{"formula": "Au", "sg": "Fm-3m", "case": "Cl trapped at a vacancy, vacancies in equilibrium, under 1 bar of Cl2, if no compound forms", "xc": "PBEsol on rescaled r2SCAN geometries", "remark": "not checked against measurements", "log10 of the solubility in Cl atoms per host atom (100 °C)": -19.5, "log10 of the solubility in Cl atoms per host atom (400 °C)": -12.5, "log10 of the solubility in Cl atoms per host atom (800 °C)": -9.2}
{"formula": "chlorinated rutile TiO2(110), with 2.6 terminal Cl and 2.6 bridging Cl per nm²", "case": "C atom (bonded to 3 H and C) of intact adsorbed EtOH, coverage 0.87 per nm²", "xc": "PBEsol ΔSCF on r2SCAN+rVV10 geometries", "remark": "its lab check passed, but had no case like this", "core-level C 1s binding energy (from the vacuum level of the adsorbate-free surface, calibrated to one measured line) [eV]": 290.73}